Within r2SCAN meta-GGA, cubic uranium monoantimonide (space group #225) is found to have a magnetic moment per atom of 1.44 μ_B/atom.
The (110) surface of FeCo5 (space group P4/mmm) (6.9 Å film) was studied in DFT (PBEsol), where its magnetic moment per atom equals 1.86 μ_B/atom.
Within SOGGA, the (110) surface of AgMnBr3 (space group C2/m) (11.5 Å film) is found to have a magnetic moment per atom of 1.00 μ_B/atom.
monoclinic ferrous niobate(010) (space group #12) (3.7 Å film) was studied in HSEsol, where its magnetic moment per atom equals 0.44 μ_B/atom.
monoclinic UAg₂Tl₂Se₄ (space group #12) was studied in DFT-LDA, where its magnetic moment per atom equals 0.22 μ_B/atom.
Within BEEF-vdW, tetragonal PuSF (space group #129) is found to have a magnetic moment per atom of 1.67 μ_B/atom.
Fe3Co4 (space group Fmmm) was studied in DFT (PBEsol), where its magnetic moment per atom equals 1.94 μ_B/atom.
A film, in (100) orientation, of MoCo₂Pt (about 7 Å thick, with Ni for the outermost Co) was studied in DFT-LDA, where its magnetic moment per atom equals 0.13 μ_B/atom.
orthorhombic MnCr₂TaO₈ (space group #65) was studied in DFT-LDA (remark: not the ground state), where its magnetic moment per atom equals 0.64 μ_B/atom.
Within r2SCAN meta-GGA, L12 Ni3Fe (space group Pm-3m) is found to have a magnetic moment per atom of 1.30 μ_B/atom. Experimentally, Ni3Fe (Pm-3m) has a saturation moment per atom of 1.2 μB (Cu3Au type, 0 K, ordered state).
Within DFT (PBEsol), monoclinic MnFe₅Ni₆(100) (space group #12) (18.2 Å film) is found to have a magnetic moment per atom of 1.60 μ_B/atom.
Within DFT (PBEsol), the (110) surface of ZrTi2Fe3 (space group P4/mmm) (6.3 Å film) is found to have a magnetic moment per atom of 0.27 μ_B/atom.
Within r2SCAN meta-GGA, hexagonal Co₃Ag (space group #187) is found to have a magnetic moment per atom of 1.38 μ_B/atom.
orthorhombic PuAl₄(100) (space group #74) (8.8 Å film) was studied in DFT (PBEsol) (remark: not the ground state), where its magnetic moment per atom equals 1.13 μ_B/atom.
Within DFT (PBEsol), tetragonal Fe₄Co₅(100) (space group #139) (8.4 Å film) is found to have a magnetic moment per atom of 2.20 μ_B/atom.
Within optB88-vdW, rhombohedral FePt₂Ni₂(112̄0) (space group #160) (5.3 Å film) is found to have a magnetic moment per atom of 1.01 μ_B/atom.
tetragonal Ni₃PtPd₈Tl₄ (space group #139) was studied in DFT (PBEsol), where its magnetic moment per atom equals 0.13 μ_B/atom.
Within r²SCAN+rVV10, rhombohedral MgCoO₃(0001) (space group #148) (13.5 Å film) is found to have a magnetic moment per atom of 0.20 μ_B/atom.
The (110) surface of Rb2VF2Cl4 (space group C2/m) (16.8 Å film) was studied in r2SCAN meta-GGA, where its magnetic moment per atom equals 0.11 μ_B/atom.
cubic Ti₄Co₁₆CuNi₃ (space group #215) was studied in DFT (PBEsol), where its magnetic moment per atom equals 0.82 μ_B/atom.
Within r2SCAN meta-GGA, a (10-11) film of Cr2Rh2C (about 9 Å thick (on the ordered crystal's own axes)) (remark: doubtful) is found to have a magnetic moment per atom of 0.27 μ_B/atom.
hexagonal URuGa(101̄0) (space group #189) (5.8 Å film) was studied in r2SCAN meta-GGA, where its magnetic moment per atom equals 0.77 μ_B/atom.
The (110) surface of CrMn2Si (space group Fm-3m) (7.8 Å film) was studied in DFT (PBEsol) (remark: doubtful), where its magnetic moment per atom equals 0.28 μ_B/atom.
Within DFT (PBEsol), the (11-20) surface of TiMnSb (space group P63/mmc) (4.5 Å film) (remark: doubtful) is found to have a magnetic moment per atom of 0.74 μ_B/atom.
monoclinic Mn₂Pd₃Au₆(001) (space group #12) (9.8 Å film) was studied in optPBE-vdW, where its magnetic moment per atom equals 0.84 μ_B/atom.
monoclinic SrRhO₄ (space group #15) was studied in EV93, where its magnetic moment per atom equals 0.45 μ_B/atom.
Within r²SCAN+rVV10, the (010) surface of YScMn2CSi2 (space group Cm) (9.2 Å film) is found to have a magnetic moment per atom of 0.67 μ_B/atom.
monoclinic Ti₂VSn₂S₁₀ (space group #12) was studied in r²SCAN+D3(BJ), where its magnetic moment per atom equals 0.07 μ_B/atom.
orthorhombic CrIr(100) (space group #65) (11.4 Å film) was studied in r2SCAN meta-GGA (remark: doubtful), where its magnetic moment per atom equals 0.18 μ_B/atom.
Within r²SCAN-L, FeGeO3 clinopyroxene (space group C2/c) is found to have a magnetic moment per atom of 0.80 μ_B/atom.
A (100) film of Fe7Ni3 (about 13 Å thick ({110} on the underlying cubic axes)) was studied in r2SCAN meta-GGA, where its magnetic moment per atom equals 2.24 μ_B/atom.
Within DFT-LDA, orthorhombic Rh₃Cu₂Ag₂ (space group #63) is found to have a magnetic moment per atom of 0.00 μ_B/atom.